Computed values

Within PW91, rhombohedral SSeTlYb (space group #160) (remark: doubtful: it includes the strain energy of another functional's geometry) is found to have a formation energy of -1.16 eV per atom.
rhombohedral KNbO3 (space group R3m) was studied in GW (G₀W₀@PBE), where its computed smallest direct gap equals 4.586 eV.